Simulation summary

## ordered Hf0.5Zr0.5O2 (P21/m), +0.5% uniaxial strain along [100]
LDA results
calculated band-gap energy: 4.2 eV